Calculated properties

amorphous SiO2 surface model (OH coverage = 4.1 nm⁻²), band of the rock of CH3 bonded to N (mixed with the antisymmetric deformation of CH3 bonded to N; the highest in wavenumber of 3 such; 2 modes per cell) at the reacting site before the step O-H* + O-Hf(C5H5)(NMe2)2* → (O)2Hf(C5H5)(NMe2)* + HNMe2 (earlier: HfCp(NMe2)3 binds at O-H and loses NMe2 as HNMe2), cell area 1.5 nm² by r²SCAN+rVV10 (remark: such values missed their lab check in r2SCAN+rVV10; one small patch, and a learned potential made the glass) → intensity-weighted band center in the harmonic approximation 1274 cm^-1
Si(111) slab bearing a single chemisorbed CH3 on every top-layer atom, band of the rock of CH3 bonded to Si (18 modes per cell), cell area 1.2 nm² by PBEsol → intensity-weighted band center in the harmonic approximation 725 cm^-1
β-Si3N4(0001) (NH2: 6.0 nm⁻², NH: 6.0 nm⁻²), band of the umbrella of CH3 bonded to Si (2 modes per cell) at the reacting site after the step N-H* + SiMe3(NMe2) → N-SiMe2(NMe2)* + CH4, cell area 1.5 nm² by rev-vdW-DF2 (remark: such values missed their lab check in r2SCAN+rVV10; the product may have lower forms) → intensity-weighted band center in the harmonic approximation 1233 cm^-1